- La4Ni3PtZn2 (Cm): PBEsol V/N 20.2 Å³/atom
- TaMoN (P4/nmm): r2SCAN heat of formation -0.88 eV atom⁻¹
- CaAg2La (Fm-3m): PET-OMAD-S (machine-learned potential) (remark: without LO-TO splitting) highest-frequency Γ mode without LO–TO splitting 161 cm⁻¹
- ScMnFe3Co (R3m): r2SCAN near-Fermi-level density of states (DOS, window half-width ≈ 0.4 eV) 0.811 states/eV per atom, spin polarisation near the Fermi level -55.88 %, highest Γ-point phonon frequency of the simulation cell 354.9 cm⁻¹, max. atomic spin moment ms 3.754 Bohr magnetons, formation energy referenced to the F-43m phases of ScMnFe4 and ScMnCo4 -65.47 meV atom⁻¹
- PdSi2 (Fm-3m): HSE06 calculated electronic band gap 0.00 eV
- boron phosphide (P6_3/mmc): r2SCAN near-Fermi-level density of states (DOS, window half-width ≈ 0.2 eV) 0.236 states/eV per atom, mean Fermi velocity ⟨vF⟩ 11.24 10⁵ m/s, energy relative to zinc blende 1357 meV atom⁻¹
- B3PAsSb (Cm): PET-OMat-S (machine-learned potential) Hill shear modulus 106.8 GPa, VRH-averaged elastic modulus E 248.2 GPa, Poisson's ratio (Hill) 0.162, theoretical Vickers hardness (Hv, empirical model) 16.12 GPa, longitudinal acoustic velocity (polycrystalline average) 7.300 km s⁻¹, aggregate shear-wave velocity VS 4.636 km s⁻¹
- Na8SeS3 (Pm-3m): PET-MAD-S 1.6+D3(BJ) (machine-learned potential) aggregate shear-wave velocity VS 2.951 km s⁻¹, θD from elastic constants 342.4 K
- CsAuHgTe2 (Cmme): HSE06 (remark: without LO-TO splitting) highest-frequency Γ mode without LO–TO splitting 193 cm⁻¹
- InAl3Sb2P2 (P3m1): LDA (remark: without LO-TO splitting) highest-frequency Γ mode without LO–TO splitting 432 cm⁻¹
- Ca4AsTe2Cl (I4/mmm): LDA calculated electronic band gap 1.47 eV
- α-PbBiVO5, at 10 GPa: r2SCAN (remark: without LO-TO splitting) highest-frequency Γ mode without LO–TO splitting 885 cm⁻¹
- PdAg (Pm-3m): PBEsol Poisson's ratio (Hill) 0.405
- MgGeS2 (R-3m): r2SCAN V/N 18.9 Å³/atom
- PbBiF5 (C2/c): PBEsol Hill shear modulus 15.08 GPa, VRH-averaged elastic modulus E 40.65 GPa, Poisson's ratio (Hill) 0.348, longitudinal acoustic velocity (polycrystalline average) 3.341 km s⁻¹, aggregate shear-wave velocity VS 1.614 km s⁻¹
- Sc4Ti4SiGe3 (I4mm): LDA (remark: doubtful: it includes the strain energy of another functional's geometry) formation energy referenced to the P4/nmm phases of ScTiSi and ScTiGe -0.206 meV atom⁻¹
- Pb3HgSe2Te2 (R3m): LDA heat of formation -0.33 eV atom⁻¹
- EuFCl (P4/nmm): mBEEF magnetic moment 2.33 μ_B/atom
- KTe (Pbam): r2SCAN (remark: doubtful) average ε∞ 6.147, n∞ (orientational average) 2.479
- NiPt2Pd (P4/mmm): PBEsol (remark: without LO-TO splitting) highest-frequency Γ mode without LO–TO splitting 250 cm⁻¹
- NbMoSeTe3 (P3m1), -1.5% biaxial strain in the (0001) plane: r2SCAN+rVV10 (0001) out-of-plane strain 0.650 %
- Sn6SiO8 (F-43m), +3.38% shear strain between [110] and [001]: PBEsol total energy per atom referenced to zero strain 1.762 meV atom⁻¹, shear stress component 0.939 GPa
- SrRu2Ge2 (I4/mmm): vdW-DF2 near-Fermi-level density of states (DOS, window half-width ≈ 0.4 eV) 0.567 states/eV per atom
- ZrCoNiZn (F-43m): MS-B86bl heat of formation -0.31 eV atom⁻¹